Calculated properties

We ran DFT-r2SCAN on Rb2RaF4 in Pbam and found that its atomic volume is 22.4 Å³ per atom.
We ran r²SCAN+U on titanium(III) oxyfluoride in Pca21 and found that its formation enthalpy is -3.37 eV atom⁻¹.
We ran DFT-r2SCAN on Sc2CsF7 in P4/mmm and found that its formation enthalpy is -4.04 eV atom⁻¹.
When K10O9 in C2/m is calculated with DFT-PBE, the atomic volume is 20.4 Å³ per atom.
When KCrOF4 in I4 is calculated with r²SCAN+U, the mass density is 2.21 g cm⁻³ and the ΔE vs. competing phases is 113 meV/atom.
We ran DFT-PBE on CoMoB in Pnma and found that its modulus of rigidity is 180 GPa and its Young's modulus is 452 GPa.
We ran r²SCAN+U on FeKF5 in C2/c and found that its maximum local magnetic moment is 3.26 μ_B, its spontaneous magnetization is 0.00 T and its energy of the lowest non-ferromagnetic order relative to the ferromagnetic state is -53 meV per magnetic atom.
We ran DFT-r2SCAN on LaAu5Sb2 in R3 and found that its mass density is 12.50 g cm⁻³, its ΔE vs. competing phases is 68 meV/atom, its atomization energy per atom is 3.66 eV atom⁻¹ and its DOS at the Fermi level is 0.35 per eV per atom.
When Ba2AgO2Cl2 in I4/mmm is calculated with DFT-r2SCAN, the calculated energy band gap is 0.00 eV.
We ran DFT-r2SCAN on SrEuU2O8 in R-3m (remark: the magnetic order is undecided) and found that its total magnetic moment per atom is 0.58 μB per atom.
When CuBi2PbO5 in P-4 is calculated with r²SCAN+rVV10 (remark: the magnetic order is undecided), the total magnetic moment per atom is 0.00 μB per atom.
When MnLiCsO3 in Pmma is calculated with the learned potential PET-OMATPES, at its own relaxed structure and not DFT's, the volume of the structure optimised with an ML potential alone is 14.71 Å³ per atom, the energy of formation from structural optimisation using only a machine-learning force field is -2.009 eV atom⁻¹ and the MLIP E_hull (MLIP-relaxed structure) is 44 meV/atom.
We ran r²SCAN+rVV10 on As4TeSe5 in P-1 and found that its mass density is 5.06 g cm⁻³, its ΔE vs. competing phases is 7 meV/atom and its atomization energy per atom is 2.93 eV atom⁻¹.
When Mn2Cd3O5 in C2/m (start: HSE06) is calculated with G₀W₀@HSE06, the G0W0 quasiparticle band gap with an HSE06 starting point is 1.46 eV, the G0W0/HSE06 lowest spin-allowed direct bandgap is 1.63 eV, the CBM exchange splitting (G0W0, HSE06 starting point) is 0.00 eV and the exchange splitting of the valence band maximum from G0W0 on top of HSE06 is 0.00 eV.
When lithium aluminum sulfate in P3 is calculated with DFT-r2SCAN, the atomic volume is 16.1 Å³ per atom.
When AcAg3(PO4)3 in Fm-3c is calculated with DFT-r2SCAN, the formation enthalpy is -1.94 eV atom⁻¹.
We ran r²SCAN+rVV10 on Pb5O4S in P21/m and found that its total magnetic moment per atom is 0.00 μB per atom.
We ran DFT-PBE on AlWTa in P3m1 and found that its mass density is 13.03 g cm⁻³, its ΔE vs. competing phases is 127 meV/atom, its atomization energy per atom is 6.73 eV atom⁻¹ and its DOS at the Fermi level is 0.31 per eV per atom.
We ran r²SCAN+rVV10 on vanadium tetrachloride in P2/m and found that its mass density is 2.77 g cm⁻³ and its atomization energy per atom is 3.50 eV atom⁻¹.
We ran DFT-PBE on NiZrSc in P4/mbm and found that its mass density is 5.74 g cm⁻³, its ΔE vs. competing phases is 57 meV/atom, its atomization energy per atom is 5.32 eV atom⁻¹ and its DOS at the Fermi level is 1.34 per eV per atom.
We ran DFT-r2SCAN on Nb6IrSi in C2 and found that its calculated energy band gap is 0.00 eV.
When thiospinel CoNi2S4 in Fd-3m is calculated with DFT-PBE, the total magnetic moment per atom is 0.00 μB per atom.
We ran an independent-particle absorption spectrum (r²SCAN, shifted to HSE06's gap) on GaLu3O6 in Cmc21 (gap: HSE06, wavelength: 589, thickness: 500) and found that its Abbe number is 50.5.
We ran DFT-r2SCAN on CuErSi in P63/mmc and found that its mass density is 7.99 g cm⁻³, its ΔE vs. competing phases is -57 meV/atom and its DOS at the Fermi level is 0.32 per eV per atom.